1. Mg2ScAu (P4mm): PET-OMat-S (machine-learned potential) atomic volume 20.8 A^3/atom
2. In3ScO6 (R-3): r²SCAN+D3(BJ) min. optical phonon freq. at Γ (imag. as negative) 93.78 1/cm, ⟨ε∞⟩ 4.285, direction-averaged n(0) 2.070, optical birefringence (extraordinary minus ordinary) -0.033